## PrHfSbO6 [P312]
at 1064 nm, r2SCAN carried to HSE06's gap by Miller's rule results
largest second-harmonic d coefficient for all-parallel polarisations at a fundamental wavelength of 1064 nm: 0.61 pm/V
d$_{powder}$(1064 nm): 0.42 pm/V
NLO FOM d²/n³ (phase-matched, 1064 nm): 0.04 pm²/V²